First-principles data

At the ωB97M-V//ωB97X-D3(BJ) level, the reactant complex of the gas-phase protolysis WH2Cp2 + CH3CH2OH → WH(CH3CH2O)Cp2 + H2 (singlet) (remark: not checked against measurements) shows a 298 K enthalpy referenced to the isolated reactants of -31.4 kJ mol⁻¹. According to ωB97M-V//ωB97X-D3(BJ), a gas-phase intermediate on the protolysis route from Ta(OH)3Cl2 + H2O to Ta(OH)4Cl + HCl (singlet, whose only reacting bonds are the old H-O and the new Ta-O, off the path) (remark: not checked against measurements) has a 298 K enthalpy referenced to the isolated reactants of -2.3 kJ mol⁻¹.